Computed values

InGaZnO$_{4}$ quenched into the amorphous state at 270 K ps⁻¹, O atom (bonded to 2 In and 2 Ga; 3.42 Å from the defect) at an O vacancy (charge +2; the missing O was bonded to 1 In, 1 Ga and 2 Zn; nearest metals In at 2.4 Å, Zn at 2.4 Å, Ga at 2.6 Å, Zn at 3.0 Å and Zn at 3.2 Å) by DFT-r2SCAN (remark: such values missed their lab check; a learned potential made the glass; the sign means little, as η is near 1) => C_Q (e²qQ/h) of ¹⁷O 3.70 MHz, η$_{Q}$ 0.91